Computed values

r2SCAN+rVV10 shifted to the HSE06 gap gives rhombohedral K4ScPu3S8 [R-3m] a refractive index at long wavelengths of 2.27, an electronic permittivity of 5.14, a refractive index at 589 nm of 2.64, a birefringence at long wavelengths of 0.275, a birefringence at 589 nm of 0.622 and an onset of direct absorption at 1 per μm of 2.14 eV. DFT-r2SCAN predicts that monoclinic ScPd4Sn [C2/m] has a mean Bader charge (Sc) of 1.65 e, a mean Bader charge (Pd) of -0.55 e and a mean Bader charge (Sn) of 0.55 e. DFT-r2SCAN predicts that orthorhombic Ca3Zn4Si4 [Immm] has a permittivity at 633 nm (ε1) of 19 and a permittivity at 633 nm (ε2) of 25. DFT-r2SCAN predicts that Sc4CuZn [P4/mmm] has a formation energy of -0.19 eV per atom. r2SCAN+U gives Rb2VO(P2O7) [Pnma] an energy above hull of 7 meV/atom and a density of 3.19 g/cm³. DFT-r2SCAN gives tetragonal NiRh2Pt9 [P4/mmm] a resistivity times mean free path along worst axis of 7.21 ×10⁻¹⁶ Ω m² and a spin polarisation of current of -8 %. r2SCAN+rVV10 gives rhombohedral AgNb4S8 [R3m] a plasma frequency of 2.06 eV, a rms Fermi velocity of 2.66 ×10⁵ m/s, a resistivity times mean free path of 35.8 ×10⁻¹⁶ Ω m², a lowest plasma frequency of 0.68 eV, a highest plasma frequency of 2.48 eV and a resistivity times mean free path along best axis of 24.9 ×10⁻¹⁶ Ω m². DFT-r2SCAN predicts that tetragonal Zr6CoRh [I4/mmm] has a formation energy of -0.27 eV per atom. DFT-HSE06 predicts that triclinic C14H14Br4O5 [P-1] has a computed least direct gap of 4.60 eV and a computed band gap with spin-orbit coupling of 4.56 eV. DFT-r2SCAN gives orthorhombic SrAgPuS3 [Cmcm] a mean Bader charge (Ag) of 0.22 e, a mean Bader charge (Sr) of 1.57 e, a mean Bader charge (Pu) of 1.80 e and a mean Bader charge (S) of -1.20 e. DFT-r2SCAN gives orthorhombic Eu2TaN3 [Cmc2_1] a formation energy of -1.43 eV per atom. DFT-r2SCAN gives tetragonal Zr2NbCu [P4/mmm] an interband ε2 (3 eV) of 14 and an interband ε2 (5 eV) of 12. DFT-r2SCAN gives tetragonal Ti2Co2IrPtAl2 [P-4m2] a volume of 13.7 Å³ per atom. DFT-r2SCAN gives IrCu6Zn10 [P-31m] an absorption of a small sphere in water (400 to 700 nm) of 16 μm²/μm³ and an absorption of a small sphere in water (700 to 1350 nm) of 3.2 μm²/μm³. DFT-r2SCAN predicts that tetragonal MgW4Ir5 [P4/mmm] has a mean Bader basin volume (Mg) of 5.0 Å³, a mean Bader basin volume (W) of 13.0 Å³ and a mean Bader basin volume (Ir) of 18.4 Å³. DFT-r2SCAN gives La3Zn2Sn [P-3m1] a permittivity at 633 nm (ε1) of -2.1 and a permittivity at 633 nm (ε2) of 21.